* (110) surface of molybdenum with a 2×1 superstructure of oxygen in threefold hollows at half-monolayer coverage, surface Mo atom (bonded to 2 O and 10 Mo, and to N of the adsorbate; 1.0 Å below the adsorbate-free surface's top heavy atom) beside the adsorbed product of the step Ti(NMe2)4 → Ti(NMe2)3* + NMe2*, θ = 0.89 nm⁻²: r²SCAN+rVV10 (remark: the product may have lower forms) shortest Mo-O bond distance 2.08 Å, longest Mo-O bond distance 2.10 Å, minimum bond distance r_min(Mo–Mo) 2.57 Å, longest Mo–Mo bond length 3.25 Å, Mo(surface)-N(adsorbate) bond distance 2.21 Å